Relaxed structures from a DFT study of the etch step (*O)3Si(NH2) + HF(g) → (*O)2SiF(NH2) + *OH (HF breaking the Si-O back bond) on α-cristobalite SiO2(101) with 4.9 NH2 per nm²

They can include metastable forms, forms that only their symmetry keeps from distorting, and reference structures, such as a clean host or a free molecule. Many lattices were held, and may come from another functional. Learned potentials proposed many of the starting structures, and made any amorphous part.

A slab (1 F, 25 H, 8 N, 56 O and 32 Si atoms), relaxed in r2SCAN+rVV10 with the first 40 atoms held:
122
Lattice="12.8567 0 0 -2.0524 12.6918 0 0 0 22.5" pbc="T T F"
H 7.08 2.814 6
H 3.353 5.987 6
H -0.375 9.16 6
H 8.755 12.333 6
H 1.73 0.184 6.474
H 10.859 3.357 6.474
H 7.132 6.53 6.474
H 3.405 9.703 6.474
O 5.86 1.102 7.332
O 2.133 4.275 7.332
O 11.262 7.448 7.332
O 7.535 10.621 7.332
Si 6.589 2.542 7.355
Si 2.862 5.715 7.355
Si -0.866 8.888 7.355
Si 8.264 12.061 7.355
Si 2.254 0.295 7.843
O 9.267 0.518 7.774
Si 11.383 3.467 7.843
O 5.539 3.691 7.774
Si 7.656 6.64 7.843
O 1.812 6.864 7.774
Si 3.929 9.813 7.843
O 10.941 10.037 7.774
O 0 2.816 7.898
O 9.129 5.989 7.898
O 5.402 9.162 7.898
O 1.675 12.335 7.898
Si 5.232 0.017 8.345
O 2.383 1.84 8.29
Si 1.505 3.19 8.345
O 11.512 5.013 8.29
Si 10.634 6.363 8.345
O 7.785 8.186 8.29
Si 6.907 9.536 8.345
O 4.058 11.358 8.29
O 7.806 2.577 8.414
O 4.078 5.75 8.414
O 0.351 8.923 8.414
O 9.481 12.096 8.414
Si 5.374 4.89 8.841
Si 10.78 11.241 8.848
Si 9.104 1.716 8.853
O 10.408 2.675 8.866
O 6.68 5.843 8.869
Si 1.652 8.063 8.853
O 2.952 9.023 8.867
O -0.77 12.194 8.868
O 5.256 0.666 9.827
O 1.577 3.857 9.808
O 10.662 6.985 9.837
O 6.876 10.18 9.831
O 8.906 1.128 10.34
O 5.154 4.261 10.314
O 1.482 7.467 10.349
O 10.596 10.663 10.343
Si 4.687 0.328 11.282
O 0.423 2.076 11.311
Si 1.064 3.555 11.3
O 9.436 5.199 11.316
Si 10.137 6.657 11.326
Si 6.345 9.956 11.35
O 2.005 11.556 11.305
O 5.673 8.469 11.384
O 11.124 0.667 11.735
O -0.024 4.666 11.718
Si 9.597 1.182 11.807
O 3.702 1.476 11.817
O 7.309 3.737 11.779
Si 5.841 4.405 11.768
Si 2.09 7.593 11.846
O 9.074 7.78 11.789
Si -1.646 10.779 11.834
O 5.329 11.104 11.833
O -0.155 10.163 11.886
O 3.566 6.945 11.952
O 5.968 5.959 12.179
O 6.012 0.437 12.334
Si 12.587 1.022 12.327
O 9.636 2.723 12.337
O 2.309 3.645 12.329
Si 8.799 4.103 12.326
O 2.218 9.138 12.298
O 7.642 9.949 12.334
O -1.507 12.311 12.344
O 11.364 6.708 12.376
Si 5.089 7.322 12.359
Si 1.35 10.497 12.379
O 8.808 0.228 12.812
O 4.941 3.555 12.826
Si -0.2 5.844 12.828
Si 8.888 9.04 12.792
O 10.24 9.943 12.817
H 5.983 1.218 12.922
Si 3.535 2.742 12.854
O 1.121 6.78 12.858
Si 5.325 12.186 13.163
N -0.176 1.694 13.892
N 8.851 4.762 13.907
H -0.392 2.682 14.005
H 8.362 5.643 14.031
N 5.168 7.872 13.977
N 1.4 11.083 13.967
H 4.976 10.007 14.152
H 0.878 11.92 14.193
F 7.043 0.723 14.334
H 6.115 7.919 14.348
N 4.981 11.006 14.33
N 3.215 2.282 14.443
N -0.463 5.169 14.367
N 8.512 8.423 14.352
H 2.313 11.095 14.41
H 4.569 7.401 14.643
H 12.282 1.169 14.659
H 2.279 1.976 14.676
H 8.592 4.131 14.656
H 11.431 5.091 14.671
H 9.243 7.871 14.786
H 8.209 9.126 15.017
H 3.922 1.941 15.074
H 0.157 5.392 15.13
H 4.914 11.253 15.303

A slab (1 F, 25 H, 8 N, 56 O and 32 Si atoms), relaxed in r2SCAN+rVV10 with the first 40 atoms held:
122
Lattice="12.8567 0 0 -2.0524 12.6918 0 0 0 22.5" pbc="T T F"
H 7.08 2.814 6
H 3.353 5.987 6
H -0.375 9.16 6
H 8.755 12.333 6
H 1.73 0.184 6.474
H 10.859 3.357 6.474
H 7.132 6.53 6.474
H 3.405 9.703 6.474
O 5.86 1.102 7.332
O 2.133 4.275 7.332
O 11.262 7.448 7.332
O 7.535 10.621 7.332
Si 6.589 2.542 7.355
Si 2.862 5.715 7.355
Si -0.866 8.888 7.355
Si 8.264 12.061 7.355
Si 2.254 0.295 7.843
O 9.267 0.518 7.774
Si 11.383 3.467 7.843
O 5.539 3.691 7.774
Si 7.656 6.64 7.843
O 1.812 6.864 7.774
Si 3.929 9.813 7.843
O 10.941 10.037 7.774
O 0 2.816 7.898
O 9.129 5.989 7.898
O 5.402 9.162 7.898
O 1.675 12.335 7.898
Si 5.232 0.017 8.345
O 2.383 1.84 8.29
Si 1.505 3.19 8.345
O 11.512 5.013 8.29
Si 10.634 6.363 8.345
O 7.785 8.186 8.29
Si 6.907 9.536 8.345
O 4.058 11.358 8.29
O 7.806 2.577 8.414
O 4.078 5.75 8.414
O 0.351 8.923 8.414
O 9.481 12.096 8.414
Si 5.376 4.89 8.847
Si 10.78 11.24 8.845
Si 9.1 1.713 8.862
O 10.406 2.671 8.868
O 6.68 5.848 8.868
Si 1.652 8.065 8.854
O 2.955 9.024 8.868
O -0.773 12.194 8.869
O 5.246 0.701 9.793
O 1.566 3.844 9.815
O 10.701 6.986 9.831
O 6.858 10.199 9.83
O 5.174 4.294 10.335
O 10.585 10.654 10.337
O 8.906 1.125 10.362
O 1.491 7.491 10.358
Si 4.7 0.54 11.291
O 0.29 2.136 11.319
Si 0.995 3.588 11.295
O 9.413 5.243 11.308
Si 10.159 6.675 11.312
O 5.78 8.423 11.405
Si 6.484 9.872 11.362
O 2.11 11.725 11.486
O 3.497 1.601 11.581
O -0.066 4.749 11.651
O 9.104 7.818 11.73
O -0.056 10.243 11.742
O 11.054 0.646 11.825
Si 9.559 1.254 11.838
Si 5.791 4.409 11.823
Si -1.564 10.8 11.786
O 7.279 3.788 11.878
O 3.591 7.024 11.943
Si 2.103 7.65 11.851
O 5.513 10.958 12.093
O 5.963 0.958 12.205
Si 12.547 1.028 12.334
O 9.646 2.8 12.313
Si 8.786 4.165 12.342
O 5.918 5.945 12.308
O 2.212 9.191 12.319
O 7.832 9.971 12.255
O -1.522 12.337 12.286
O 2.187 3.688 12.384
O 11.359 6.754 12.39
Si 5.114 7.344 12.413
Si 1.398 10.593 12.394
Si 3.446 2.731 12.753
O 4.799 3.622 12.837
Si -0.192 5.886 12.805
Si 9.051 9.05 12.779
O 10.427 9.897 12.823
O 1.13 6.824 12.858
O 8.724 0.451 12.966
H 5.876 0.844 13.157
Si 5.887 11.815 13.427
N -0.16 1.665 13.911
N 8.928 4.826 13.919
H -0.351 2.655 14.047
H 8.527 5.75 14.041
N 5.329 7.918 14.004
N 1.374 11.155 13.985
H 5.311 8.915 14.197
H 1.331 12.146 14.186
F 4.57 12.279 14.219
N 3.251 1.952 14.263
N -0.442 5.17 14.33
N 8.686 8.599 14.381
H 2.286 1.7 14.466
H 7.791 8.144 14.539
H 11.447 5.072 14.616
H 7.465 10.4 14.611
H 12.325 1.13 14.684
H 8.624 4.233 14.682
N 6.581 10.89 14.663
H 4.903 7.407 14.765
H 1.055 10.592 14.756
H 9.411 8.234 14.98
H 3.667 2.396 15.07
H 0.158 5.413 15.103
H 6.347 11.147 15.61

A slab (1 F, 25 H, 8 N, 56 O and 32 Si atoms), relaxed in r2SCAN+rVV10 with the first 40 atoms held:
122
Lattice="12.8567 0 0 -2.0524 12.6918 0 0 0 22.5" pbc="T T F"
H 7.08 2.814 6
H 3.353 5.987 6
H -0.375 9.16 6
H 8.755 12.333 6
H 1.73 0.184 6.474
H 10.859 3.357 6.474
H 7.132 6.53 6.474
H 3.405 9.703 6.474
O 5.86 1.102 7.332
O 2.133 4.275 7.332
O 11.262 7.448 7.332
O 7.535 10.621 7.332
Si 6.589 2.542 7.355
Si 2.862 5.715 7.355
Si -0.866 8.888 7.355
Si 8.264 12.061 7.355
Si 2.254 0.295 7.843
O 9.267 0.518 7.774
Si 11.383 3.467 7.843
O 5.539 3.691 7.774
Si 7.656 6.64 7.843
O 1.812 6.864 7.774
Si 3.929 9.813 7.843
O 10.941 10.037 7.774
O 0 2.816 7.898
O 9.129 5.989 7.898
O 5.402 9.162 7.898
O 1.675 12.335 7.898
Si 5.232 0.017 8.345
O 2.383 1.84 8.29
Si 1.505 3.19 8.345
O 11.512 5.013 8.29
Si 10.634 6.363 8.345
O 7.785 8.186 8.29
Si 6.907 9.536 8.345
O 4.058 11.358 8.29
O 7.806 2.577 8.414
O 4.078 5.75 8.414
O 0.351 8.923 8.414
O 9.481 12.096 8.414
Si 9.106 1.722 8.845
Si 1.648 8.064 8.849
Si 10.776 11.239 8.849
O 10.41 2.676 8.865
Si 5.376 4.892 8.851
O 6.681 5.847 8.867
O 2.952 9.02 8.868
O -0.77 12.187 8.87
O 5.3 0.628 9.838
O 1.553 3.825 9.825
O 10.682 7.01 9.819
O 6.908 10.159 9.836
O 8.914 1.147 10.337
O 5.176 4.311 10.345
O 1.433 7.487 10.343
O 10.545 10.676 10.347
Si 4.698 0.403 11.313
O 0.197 2.155 11.321
Si 0.964 3.581 11.302
O 9.28 5.37 11.305
Si 10.079 6.775 11.292
Si 6.333 9.948 11.329
O 1.856 11.676 11.333
O 5.548 8.535 11.394
O 3.671 1.607 11.626
O 9.068 7.982 11.639
O -0.066 4.773 11.652
O 5.334 11.157 11.708
Si 9.497 1.349 11.831
Si 5.762 4.477 11.845
Si 2.019 7.646 11.842
Si -1.738 10.836 11.847
O 3.492 7.007 11.938
O -0.265 10.169 11.93
O 10.962 0.68 11.962
O 7.236 3.83 11.952
O 9.637 2.909 12.238
O 5.877 6.033 12.274
O 2.125 9.211 12.264
Si 1.247 10.564 12.323
O -1.593 12.38 12.308
Si 12.478 1.079 12.385
O 2.163 3.595 12.386
Si 8.752 4.261 12.359
O 11.278 6.776 12.375
Si 5.003 7.392 12.405
O 7.56 9.976 12.382
O 5.845 0.394 12.451
O 8.487 0.615 12.846
Si 3.472 2.726 12.792
Si -0.273 5.908 12.798
Si 8.848 9.093 12.804
O 4.776 3.69 12.864
O 1.03 6.872 12.864
O 10.16 10.049 12.888
Si 5.162 12.304 12.861
N -0.169 1.74 13.944
N 8.955 4.905 13.926
N 5.168 7.932 14.016
N 1.312 11.175 13.961
H 1.484 12.181 14.04
H -0.334 2.738 14.063
H 8.742 5.892 14.062
N 3.235 1.958 14.295
N -0.523 5.175 14.316
N 8.569 8.348 14.31
H 4.605 8.733 14.294
H 0.457 10.989 14.478
N 5.064 11.761 14.452
H 2.265 1.877 14.586
H 11.357 5.067 14.577
H 7.593 8.292 14.587
H 12.305 1.235 14.731
H 8.611 4.366 14.709
H 5.041 7.211 14.716
H 2.345 10.385 14.74
H 4.362 11.115 14.79
H 5.929 11.658 14.96
H 3.835 2.201 15.069
H 0.036 5.478 15.098
H 9.167 8.561 15.092
F 3.028 9.847 15.254

A slab (1 F, 25 H, 8 N, 56 O and 32 Si atoms), relaxed in r2SCAN+rVV10 with the first 40 atoms held:
122
Lattice="12.8567 0 0 -2.0524 12.6918 0 0 0 22.5" pbc="T T F"
H 7.08 2.814 6
H 3.353 5.987 6
H -0.375 9.16 6
H 8.755 12.333 6
H 1.73 0.184 6.474
H 10.859 3.357 6.474
H 7.132 6.53 6.474
H 3.405 9.703 6.474
O 5.86 1.102 7.332
O 2.133 4.275 7.332
O 11.262 7.448 7.332
O 7.535 10.621 7.332
Si 6.589 2.542 7.355
Si 2.862 5.715 7.355
Si -0.866 8.888 7.355
Si 8.264 12.061 7.355
Si 2.254 0.295 7.843
O 9.267 0.518 7.774
Si 11.383 3.467 7.843
O 5.539 3.691 7.774
Si 7.656 6.64 7.843
O 1.812 6.864 7.774
Si 3.929 9.813 7.843
O 10.941 10.037 7.774
O 0 2.816 7.898
O 9.129 5.989 7.898
O 5.402 9.162 7.898
O 1.675 12.335 7.898
Si 5.232 0.017 8.345
O 2.383 1.84 8.29
Si 1.505 3.19 8.345
O 11.512 5.013 8.29
Si 10.634 6.363 8.345
O 7.785 8.186 8.29
Si 6.907 9.536 8.345
O 4.058 11.358 8.29
O 7.806 2.577 8.414
O 4.078 5.75 8.414
O 0.351 8.923 8.414
O 9.481 12.096 8.414
Si 9.107 1.724 8.841
Si 5.376 4.89 8.848
O 10.41 2.677 8.867
O 6.68 5.847 8.868
Si 1.649 8.065 8.853
O 2.955 9.019 8.866
Si 10.777 11.237 8.852
O -0.774 12.191 8.867
O 5.274 0.649 9.832
O 1.548 3.834 9.82
O 10.685 7.006 9.82
O 6.904 10.153 9.844
O 8.923 1.145 10.337
O 5.178 4.281 10.332
O 10.549 10.671 10.347
O 1.454 7.49 10.35
Si 4.659 0.387 11.299
O 0.216 2.153 11.324
Si 0.969 3.585 11.3
O 9.3 5.347 11.298
Si 10.091 6.759 11.294
Si 6.369 9.894 11.343
O 1.86 11.651 11.292
O 5.589 8.485 11.4
O 9.066 7.953 11.65
O 3.628 1.57 11.673
O -0.076 4.761 11.658
Si 9.528 1.342 11.822
Si 5.78 4.437 11.824
Si -1.681 10.816 11.834
O 5.343 11.073 11.781
O 7.255 3.787 11.928
O 3.512 6.995 11.95
Si 2.039 7.648 11.853
O -0.21 10.168 11.864
O 10.986 0.672 11.958
O 5.91 5.99 12.242
O 9.65 2.891 12.262
O 2.158 9.198 12.299
O -1.563 12.366 12.289
O 5.87 0.436 12.388
Si 12.512 1.059 12.378
O 2.186 3.627 12.363
Si 8.76 4.245 12.351
O 11.286 6.767 12.378
Si 5.032 7.342 12.407
O 7.592 9.955 12.396
Si 1.286 10.566 12.368
O 8.505 0.582 12.826
Si 3.467 2.733 12.8
Si -0.262 5.904 12.8
Si 8.895 9.079 12.808
Si 5.151 12.318 12.78
O 4.8 3.659 12.855
O 1.049 6.854 12.861
O 10.208 10.025 12.869
N -0.129 1.708 13.939
N 8.936 4.903 13.915
N 1.355 11.184 13.931
H 8.755 5.897 14.042
N 5.241 7.823 14.029
H -0.325 2.696 14.086
H 1.23 12.166 14.138
N 3.229 2.031 14.336
N -0.506 5.176 14.324
N 8.635 8.35 14.325
H 4.621 8.533 14.417
N 4.931 11.774 14.431
H 2.253 1.847 14.553
H 11.375 5.067 14.586
H 7.665 8.277 14.617
H 12.424 1.167 14.737
H 8.587 4.381 14.706
H 5.276 7.048 14.68
H 1.856 10.684 14.652
H 4.098 10.608 14.885
H 5.828 11.568 14.867
H 4.505 12.515 14.983
H 3.685 2.469 15.123
H 0.043 5.511 15.102
H 9.247 8.573 15.095
F 3.597 9.85 15.327

A slab (1 F, 25 H, 8 N, 56 O and 32 Si atoms), relaxed in r2SCAN+rVV10 with the first 40 atoms held:
122
Lattice="12.8567 0 0 -2.0524 12.6918 0 0 0 22.5" pbc="T T F"
H 7.08 2.814 6
H 3.353 5.987 6
H -0.375 9.16 6
H 8.755 12.333 6
H 1.73 0.184 6.474
H 10.859 3.357 6.474
H 7.132 6.53 6.474
H 3.405 9.703 6.474
O 5.86 1.102 7.332
O 2.133 4.275 7.332
O 11.262 7.448 7.332
O 7.535 10.621 7.332
Si 6.589 2.542 7.355
Si 2.862 5.715 7.355
Si -0.866 8.888 7.355
Si 8.264 12.061 7.355
Si 2.254 0.295 7.843
O 9.267 0.518 7.774
Si 11.383 3.467 7.843
O 5.539 3.691 7.774
Si 7.656 6.64 7.843
O 1.812 6.864 7.774
Si 3.929 9.813 7.843
O 10.941 10.037 7.774
O 0 2.816 7.898
O 9.129 5.989 7.898
O 5.402 9.162 7.898
O 1.675 12.335 7.898
Si 5.232 0.017 8.345
O 2.383 1.84 8.29
Si 1.505 3.19 8.345
O 11.512 5.013 8.29
Si 10.634 6.363 8.345
O 7.785 8.186 8.29
Si 6.907 9.536 8.345
O 4.058 11.358 8.29
O 7.806 2.577 8.414
O 4.078 5.75 8.414
O 0.351 8.923 8.414
O 9.481 12.096 8.414
Si 9.105 1.722 8.847
Si 5.374 4.891 8.849
Si 1.649 8.064 8.85
Si 10.778 11.241 8.843
O 10.41 2.676 8.866
O 6.682 5.842 8.866
O 2.952 9.02 8.869
O -0.77 12.189 8.869
O 5.297 0.633 9.835
O 1.556 3.823 9.825
O 10.676 6.999 9.829
O 6.915 10.155 9.841
O 8.917 1.15 10.343
O 5.153 4.3 10.335
O 1.434 7.486 10.344
O 10.551 10.668 10.335
Si 4.718 0.384 11.314
O 0.207 2.14 11.316
Si 0.98 3.563 11.304
O 9.316 5.307 11.295
Si 10.098 6.721 11.306
O 5.625 8.433 11.339
Si 6.342 9.878 11.328
O 1.884 11.652 11.324
O 3.677 1.568 11.658
O -0.051 4.747 11.671
O 9.077 7.898 11.717
O 5.304 11.049 11.736
Si 9.497 1.315 11.843
Si 5.769 4.454 11.824
Si 2.029 7.638 11.841
Si -1.726 10.829 11.831
O 7.24 3.788 11.878
O 3.502 7.004 11.93
O -0.254 10.164 11.919
O 10.969 0.66 11.957
O 5.915 6.005 12.247
O 9.63 2.866 12.297
Si 8.737 4.215 12.341
O 2.13 9.199 12.274
Si 1.259 10.555 12.32
O -1.579 12.37 12.298
O 5.891 0.373 12.422
Si 12.486 1.064 12.377
O 2.185 3.577 12.38
O 11.293 6.736 12.392
Si 5.016 7.351 12.4
O 7.566 9.943 12.391
O 8.489 0.554 12.841
Si 3.492 2.71 12.801
Si -0.248 5.885 12.813
Si 8.855 9.071 12.808
O 4.8 3.664 12.857
O 1.048 6.856 12.864
O 10.159 10.042 12.851
Si 5.176 12.226 12.852
N -0.162 1.722 13.938
N 8.853 4.887 13.913
H 8.383 5.781 14.033
N 5.027 7.845 14.012
N 1.316 11.173 13.955
H 1.529 12.171 14.037
H -0.328 2.719 14.06
N 3.258 1.966 14.32
N -0.492 5.171 14.34
N 8.545 8.366 14.337
H 4.306 8.452 14.384
N 5.131 11.593 14.413
H 5.916 7.997 14.467
H 0.447 11.024 14.459
H 2.282 1.846 14.576
H 11.398 5.093 14.635
H 12.312 1.214 14.724
H 8.587 4.278 14.677
H 2.322 10.351 14.749
H 4.443 10.911 14.712
H 9.319 7.864 14.756
H 8.147 8.988 15.03
H 3.791 2.314 15.103
H 0.112 5.427 15.106
H 5.409 12.187 15.18
F 2.982 9.791 15.266

A slab (1 F, 25 H, 8 N, 56 O and 32 Si atoms), relaxed in r2SCAN+rVV10 with the first 40 atoms held:
122
Lattice="12.8567 0 0 -2.0524 12.6918 0 0 0 22.5" pbc="T T F"
H 7.08 2.814 6
H 3.353 5.987 6
H -0.375 9.16 6
H 8.755 12.333 6
H 1.73 0.184 6.474
H 10.859 3.357 6.474
H 7.132 6.53 6.474
H 3.405 9.703 6.474
O 5.86 1.102 7.332
O 2.133 4.275 7.332
O 11.262 7.448 7.332
O 7.535 10.621 7.332
Si 6.589 2.542 7.355
Si 2.862 5.715 7.355
Si -0.866 8.888 7.355
Si 8.264 12.061 7.355
Si 2.254 0.295 7.843
O 9.267 0.518 7.774
Si 11.383 3.467 7.843
O 5.539 3.691 7.774
Si 7.656 6.64 7.843
O 1.812 6.864 7.774
Si 3.929 9.813 7.843
O 10.941 10.037 7.774
O 0 2.816 7.898
O 9.129 5.989 7.898
O 5.402 9.162 7.898
O 1.675 12.335 7.898
Si 5.232 0.017 8.345
O 2.383 1.84 8.29
Si 1.505 3.19 8.345
O 11.512 5.013 8.29
Si 10.634 6.363 8.345
O 7.785 8.186 8.29
Si 6.907 9.536 8.345
O 4.058 11.358 8.29
O 7.806 2.577 8.414
O 4.078 5.75 8.414
O 0.351 8.923 8.414
O 9.481 12.096 8.414
Si 9.103 1.72 8.847
O 10.409 2.671 8.869
Si 5.377 4.893 8.853
O 6.681 5.847 8.866
Si 1.649 8.065 8.853
O 2.955 9.02 8.867
Si 10.779 11.238 8.853
O -0.773 12.192 8.867
O 5.269 0.662 9.82
O 1.539 3.826 9.824
O 10.668 7.004 9.822
O 6.948 10.174 9.824
O 8.891 1.141 10.346
O 5.18 4.325 10.353
O 1.447 7.502 10.354
O 10.576 10.677 10.356
Si 4.658 0.441 11.291
O 0.143 2.191 11.331
Si 0.93 3.606 11.298
O 9.27 5.378 11.335
Si 10.064 6.786 11.298
O 5.547 8.561 11.349
Si 6.353 9.962 11.303
O 1.835 11.711 11.328
O 3.641 1.645 11.629
O -0.088 4.815 11.627
O 9.049 7.997 11.632
O 5.361 11.197 11.63
Si 9.479 1.351 11.832
Si 5.743 4.51 11.861
Si 2.011 7.68 11.861
Si -1.714 10.856 11.863
O 10.931 0.677 11.983
O 7.215 3.863 11.997
O 3.486 7.039 11.987
O -0.239 10.216 11.986
O 9.591 2.9 12.259
O 5.855 6.069 12.282
O 2.124 9.236 12.295
O -1.608 12.412 12.297
O 5.862 0.47 12.372
Si 12.453 1.097 12.394
O 2.126 3.628 12.384
Si 8.737 4.276 12.397
O 11.267 6.81 12.377
Si 5.006 7.445 12.394
O 7.548 9.987 12.387
Si 1.282 10.618 12.39
Si 3.438 2.765 12.793
Si -0.288 5.933 12.792
Si 8.851 9.109 12.801
Si 5.108 12.295 12.792
O 8.458 0.612 12.892
O 4.739 3.731 12.869
O 1.018 6.894 12.873
O 10.155 10.072 12.881
N 1.511 11.277 13.948
N -0.206 1.758 13.952
N 8.985 4.888 13.963
N 5.231 8.085 13.96
H -0.373 2.757 14.068
H 8.772 5.866 14.143
H 5.034 9.074 14.1
H 1.319 12.269 14.076
H 8.458 1.482 14.309
N 3.192 2.009 14.301
N -0.542 5.174 14.296
N 8.596 8.358 14.308
N 4.869 11.565 14.308
H 11.336 5.05 14.543
H 2.217 1.91 14.57
H 7.619 8.238 14.56
H 3.892 11.466 14.571
H 12.263 1.255 14.739
H 8.709 4.297 14.738
H 4.893 7.549 14.748
H 1.163 10.755 14.74
F 8.473 1.964 15.127
H 3.764 2.286 15.084
H 0.003 5.471 15.091
H 9.148 8.651 15.1
H 5.434 11.85 15.095

A slab (1 F, 25 H, 8 N, 56 O and 32 Si atoms), relaxed in r2SCAN+rVV10 with the first 40 atoms held:
122
Lattice="12.8567 0 0 -2.0524 12.6918 0 0 0 22.5" pbc="T T F"
H 7.08 2.814 6
H 3.353 5.987 6
H -0.375 9.16 6
H 8.755 12.333 6
H 1.73 0.184 6.474
H 10.859 3.357 6.474
H 7.132 6.53 6.474
H 3.405 9.703 6.474
O 5.86 1.102 7.332
O 2.133 4.275 7.332
O 11.262 7.448 7.332
O 7.535 10.621 7.332
Si 6.589 2.542 7.355
Si 2.862 5.715 7.355
Si -0.866 8.888 7.355
Si 8.264 12.061 7.355
Si 2.254 0.295 7.843
O 9.267 0.518 7.774
Si 11.383 3.467 7.843
O 5.539 3.691 7.774
Si 7.656 6.64 7.843
O 1.812 6.864 7.774
Si 3.929 9.813 7.843
O 10.941 10.037 7.774
O 0 2.816 7.898
O 9.129 5.989 7.898
O 5.402 9.162 7.898
O 1.675 12.335 7.898
Si 5.232 0.017 8.345
O 2.383 1.84 8.29
Si 1.505 3.19 8.345
O 11.512 5.013 8.29
Si 10.634 6.363 8.345
O 7.785 8.186 8.29
Si 6.907 9.536 8.345
O 4.058 11.358 8.29
O 7.806 2.577 8.414
O 4.078 5.75 8.414
O 0.351 8.923 8.414
O 9.481 12.096 8.414
Si 9.104 1.719 8.848
Si 5.376 4.895 8.848
O 10.408 2.671 8.869
O 6.682 5.845 8.867
Si 1.648 8.067 8.853
O 2.955 9.019 8.865
Si 10.778 11.238 8.852
O -0.771 12.191 8.865
O 5.3 0.623 9.844
O 1.53 3.84 9.817
O 10.665 7.011 9.819
O 6.978 10.155 9.826
O 8.885 1.129 10.343
O 5.161 4.328 10.349
O 1.439 7.512 10.356
O 10.561 10.683 10.351
H 5.367 11.92 11.03
Si 4.653 0.495 11.319
O 0.106 2.231 11.328
Si 0.897 3.641 11.283
O 9.171 5.469 11.328
Si 10.025 6.844 11.286
Si 6.318 9.946 11.283
O 5.564 8.517 11.366
O 1.862 11.762 11.432
O 3.585 1.697 11.532
O 5.2 11.097 11.506
O -0.116 4.857 11.595
O 9.048 8.088 11.59
Si 9.454 1.41 11.841
Si 5.713 4.501 11.857
Si 1.984 7.702 11.869
Si -1.724 10.888 11.853
O 10.9 0.722 12.013
O 7.184 3.849 12.001
O 3.456 7.048 11.998
O -0.247 10.252 11.954
O 9.612 2.989 12.147
O 5.815 6.044 12.319
O 2.093 9.252 12.311
O -1.624 12.451 12.262
O 5.822 0.694 12.415
Si 12.43 1.127 12.388
O 2.093 3.672 12.373
Si 8.707 4.317 12.361
O 11.214 6.824 12.381
Si 4.98 7.431 12.409
O 7.493 10.023 12.391
Si 1.261 10.64 12.437
Si 3.384 2.766 12.744
Si -0.329 5.957 12.775
Si 8.82 9.173 12.782
O 8.419 0.733 12.87
O 4.715 3.702 12.865
O 0.975 6.918 12.87
O 10.127 10.131 12.879
Si 6.957 0.697 13.552
N -0.188 1.777 13.95
N 8.934 4.902 13.947
N 5.192 8.06 13.985
N 1.387 11.257 14.006
H -0.371 2.771 14.078
H 8.745 5.888 14.115
H 4.891 9.017 14.134
N 3.128 1.966 14.225
H 1.266 12.253 14.159
H 6.155 2.771 14.332
N -0.577 5.178 14.272
N 8.577 8.382 14.275
F 4.872 12.07 14.433
H 2.151 1.864 14.491
H 11.302 5.059 14.525
N 6.731 1.995 14.628
H 7.604 8.301 14.554
H 12.304 1.256 14.736
H 8.565 4.332 14.698
H 4.876 7.489 14.758
H 1.113 10.717 14.811
H 3.72 2.162 15.017
H -0.025 5.468 15.065
H 9.161 8.641 15.056
H 6.635 1.803 15.613
